DFT results

Crystal & Space group & Method & Total magnetic moment μ_tot excluding 4f electrons [μB per formula unit] & Magnetic polarization J with 4f moments omitted [T] & Percent spin polarization at the Fermi level excluding 4f moments \\
\hline
Nd2Mn3Cu9As7 & P-6 & r2SCAN meta-GGA & 4.85 & 0.17 & -6 \\